Ni18SiSb17 [P-62m] by DFT-r2SCAN => volume 16.9 Å³ per atom
Y2CoMnO6 [Cm] by DFT-HSE06 => volume 12.5 Å³ per atom
CaZr22MoO24N16 [Pm] by r2SCANh => volume 14.3 Å³ per atom
LiLaBi4O12 [P21/m] by r2SCAN+rVV10 => volume 14.6 Å³ per atom
V2Tc [Cmmm] by DFT-r2SCAN => volume 13.4 Å³ per atom
RaNbO3 [P63/mmc] by r2SCAN+rVV10 => volume 14.9 Å³ per atom
BeZnGa2As2Te2 [P2] by DFT-r2SCAN => volume 24.1 Å³ per atom
Th3Au4Sn4 [I-42m] by DFT-r2SCAN => volume 28.6 Å³ per atom